DFT results

PBEsol run on orthorhombic NiCoFe3Mn in Amm2, orthorhombic finished: density of states within about 0.2 eV of the Fermi level = 1.484 states/eV per atom, spin polarisation near the Fermi level = -10.84 %, largest spin moment on one atom = 2.362 μB
PBEsol run on monoclinic ordered Sr1.5Ca1.5Sn5 in C2, monoclinic finished: density of states within about 0.4 eV of the Fermi level = 0.398 states/eV per atom
r2SCAN+D3(BJ) run on monoclinic TaSn2VTe7Se in Pm, monoclinic, at 2 GPa finished: computed band gap = 0.00 eV
PBEsol run on trigonal AgCo4Ti3 in P3m1, trigonal finished: lattice constant a = 2.696 Å, lattice constant c = 16.78 Å, density = 7.660 g/cm³, mean distance to the nearest neighbour = 2.494 Å
PET-MAD-S 1.6 (machine-learned potential) run on Ca2Rh3Zn in R-3m finished: volume = 17.6 Å³/atom
LDA run on CoCuAl2 in I4/mmm finished: density of states within about 0.2 eV of the Fermi level = 0.484 states/eV per atom
PBEsol run on hexagonal AlCoPt in P-62m, hexagonal finished: volume = 13.1 Å³/atom
r2SCAN+rVV10 run on hexagonal GeC in P6_3/mmc, hexagonal finished: computed smallest direct gap = 0.747 eV